RhHg2 in P4/mmm, No. 123 by r²SCAN → mean density of states in a window of roughly ±0.4 eV centred on EF 0.382 states/eV per atom
Mg6RhAg in C2/m, No. 12, gold-on-magnesium substitution (13-fold site), sublattice concentration 1/24 by PET-OMat-S (machine-learned potential) (remark: doubtful: it relaxed to a cell whose proportions differ from the given one's by over 8%) → substitutional energy -0.64 eV
Pt9AuCu2 in P4/mmm, No. 123 by r2SCAN+SOC → mean density of states in a window of roughly ±0.4 eV centred on EF 0.858 states/eV per atom
TiNb2Al2 in P4/mbm, Mo substituting for Ti, 1 in 6 by HISS → mean density of states in a window of roughly ±0.4 eV centred on EF 0.446 states/eV per atom
BaTiPt in P4/nmm, No. 129, gold-on-platinum substitution, sublattice concentration 1/8 by GGA-PBEsol → mean density of states in a window of roughly ±0.4 eV centred on EF 1.085 states/eV per atom
Mg2Pb in Fm-3m, Cu substituting for Mg, 1 in 16 by TM → mean density of states in a window of roughly ±0.4 eV centred on EF 0.174 states/eV per atom
ScPtPdZn in I-4m2, No. 119, neutral antisite palladium on the scandium sublattice, 32-atom supercell by r²SCAN → mean density of states in a window of roughly ±0.4 eV centred on EF 0.331 states/eV per atom
YCuS2 (1 0 0) surface in Pnma, No. 62, t_film = 6.6 Å by HSE → surface formation energy 0.54 J/m²
Sc3Te2Se2 in P-1, No. 2 by r²SCAN → cell parameter a 3.928 Å, b 6.832 Å, unit-cell parameter c 7.017 Å
Nb3WSeTe7 in Cm, No. 8 by DFT-LDA → mean density of states in a window of roughly ±0.4 eV centred on EF 0.641 states/eV per atom
CuAsO4 in C2/c, neutral O vacancy (site 1 of 2), 36-atom cell by DSH → computed max. energy gap near EF 3.099 eV, computed E_LUMO − E_HOMO 3.099 eV
BaBi3 in Pm-3m, (111) surface, 8.8 Å film by HSE (remark: doubtful) → mean density of states in a window of roughly ±0.2 eV centred on EF 0.510 states/eV per atom
Ta5W4Ru, (110)-oriented film, slab thickness of about 9 Å by HSE → computed band gap 0.00 eV
TaNbRu4Co2 in Pmm2, No. 25, lead-on-tantalum substitution, sublattice concentration 1/4 by r²SCAN → cell parameter a 3.801 Å, b 3.831 Å, unit-cell parameter c 7.577 Å, average of the 12 shortest interatomic distances from the doping site 2.766 Å, atomic volume change ΔΩ/Ω0 1.186 %
YAgSn, (10-10)-oriented film, slab thickness of about 8 Å by r²SCAN → work function Φ 4.57 eV
CaRh4P3 in P4/mmm, No. 123 by HSE → mean density of states in a window of roughly ±0.4 eV centred on EF 0.266 states/eV per atom
Tl3Sb2AsTe6 in C2/m, No. 12 by GGA-PBEsol (remark: doubtful: it relaxed to a cell whose proportions differ from the given one's by over 8%) → shear modulus (VRH average) 21.88 GPa, E_VRH 54.93 GPa, Γ-point frequency of the computational cell's topmost phonon branch 142.0 cm^-1, energy of mixing ΔE_mix (reference states: TlAsTe2 and TlSbTe2, both in space group R-3m) 4.275 meV/atom, ν (Hill average) 0.255, longitudinal acoustic velocity (polycrystalline average) 2.985 km s⁻¹
Mg2Zn3Al2 (0 1 0) surface in C2/m, No. 12, t_film = 10.2 Å by HSE12 → computed band gap 0.00 eV
MnFe2Al in I4/mmm, No. 139, gallium-on-aluminum substitution, sublattice concentration 1/8 by optPBE-vdW → total spin moment ms of the cell 0.001 Bohr magnetons, largest on-site spin moment 2.138 Bohr magnetons
HfVS2Se2 in Cm, No. 8, isolated sheet, 1-layer slab by PBEsol+SOC (remark: doubtful) → work function Φ 5.65 eV
CaNiN in P42/mmc, Pd substituting for Ni, 12.5% Pd by rev-vdW-DF2 → mean density of states in a window of roughly ±0.4 eV centred on EF 0.482 states/eV per atom
GaAl2P3 (10-10) surface in P31m, No. 157, t_film = 11.6 Å by PET-OMat-S (machine-learned potential) → surface formation energy 0.73 J/m²
chalcopyrite copper gallium telluride, platinum-on-copper substitution, sublattice concentration 1/8 by r2SCAN+rVV10 → computed max. energy gap near EF 0.417 eV, computed E_LUMO − E_HOMO 0.000 eV [experiment: undoped CuGaTe2 (chalcopyrite, I-42d): band gap 1.24 eV (direct)]
LaPdCuSn2 (0 1 0) surface in P2_1/m, No. 11, t_film = 8.9 Å by HSE → work function Φ 4.10 eV
W2MoS5Te in P3m1, P substituting for S (site 2 of 5), 1 in 20 by GFN1-xTB (tight binding) (remark: doubtful: it relaxed to a cell whose proportions differ from the given one's by over 8%) → computed max. energy gap near EF 0.394 eV, computed E_LUMO − E_HOMO 0.000 eV
In6AlP6As in R3m, No. 160, zinc-on-indium substitution (site 1 of 6), sublattice concentration 1/18 by HSE → computed max. energy gap near EF 1.320 eV, computed E_LUMO − E_HOMO 0.000 eV
half-Heusler VRuSb (1 1 0) surface, t_film = 8.4 Å by r2SCAN+rVV10 → computed minimum vertical band gap 0.318 eV
Y8RuIrSe6 in Immm, No. 71 by OFR2 (remark: doubtful: it includes the strain energy of another functional's geometry) → energy of mixing ΔE_mix (reference states: Y4IrSe3 and Y4RuSe3, both in space group Cmmm) 2.231 meV/atom
TiMo6Co in C2/m, No. 12, neutral molybdenum vacancy defect (next to 3 Co, 10 Mo and 1 Ti), 24-atom supercell by r²SCAN (remark: doubtful: the average over energy may be far from the value at the Fermi level itself, and can even change the other way) → mean density of states in a window of roughly ±0.4 eV centred on EF 0.766 states/eV per atom
Fe5Ag4Ni in Pmmm, No. 47 by GGA-PBEsol → mean density of states in a window of roughly ±0.4 eV centred on EF 0.871 states/eV per atom, spin polarization near EF -63.25 %, largest on-site spin moment 2.823 Bohr magnetons
VPd3Cu2 (1 1 0) surface in P4/mmm, No. 123, t_film = 11.6 Å by HSE → computed band gap 0.00 eV
Ba4Zn3F14 in P-62m, No. 189 by GGA-PBEsol → electron effective mass 0.57 m0